Simulation summary

compound  case  method  remark  result
the reaction CH3CH2OH* + F* → CH3CH2O* + HF* on Ru(0001) precovered with 11.8 F per nm²  1.02 nm² cell  harmonic transition-state theory on rev-vdW-DF2  this method missed its lab check on clean surfaces' barriers  log10 of the forward rate constant in s⁻¹ (200 °C, per site at unit coverages) 0.1; log10 of the forward rate constant in s⁻¹ (300 °C, per site at unit coverages) 2.4; log10 of the forward rate constant in s⁻¹ (400 °C, per site at unit coverages) 4.0
the reaction Ir(MeCp)(cod)* → Ir(cod)* + (MeCp)* on Ir(211) precovered with 7.7 CO per nm²  1.82 nm² cell, cod: 1,5-cyclooctadiene  harmonic transition-state theory on r²SCAN+rVV10//rev-vdW-DF2  the same calculation in rev-vdW-DF2 missed its lab check on clean surfaces' barriers; no saddle, and the path may rise further; may be too fast, as any rise to the separated fragments isn't counted  log10 of the forward rate constant in s⁻¹ (200 °C) 4.3; log10 of the forward rate constant in s⁻¹ (300 °C) 5.5; log10 of the forward rate constant in s⁻¹ (400 °C) 6.3; log10 of the reaction probability per collision from the gas (300 °C, if the layer doesn't block it) 0.0